When magnesium arsenide (MgAs$_{2}$) in I4$_{1}$22 is calculated with r2SCAN (remark: the crystal is unstable), the reaction energy ΔE$_{rxn}$ for loss of As(s) is -0.04 eV per As atom.
We ran r2SCAN on CuAu-I AlAs$_{2}$Ga and found that its reaction energy ΔE$_{rxn}$ for loss of As(s) is 0.89 eV per As atom and its first-step mass loss due to As release is 30.4 %.
We ran r2SCAN on chalcopyrite As$_{2}$CdSi in I$\bar{4}$2d and found that its reaction energy ΔE$_{rxn}$ for loss of As(s) is 0.38 eV per As atom and its first-step mass loss due to As release is 34.4 %.
We ran r2SCAN on lanthanum arsenide (LaAs$_{2}$) in P2$_{1}$/c and found that its reaction energy ΔE$_{rxn}$ for loss of As(s) is 0.04 eV per As atom and its first-step mass loss due to As release is 25.9 %.
We ran r2SCAN on ZnAs in Pbca (remark: the crystal is unstable) and found that its reaction energy ΔE$_{rxn}$ for loss of As(s) is 0.09 eV per As atom.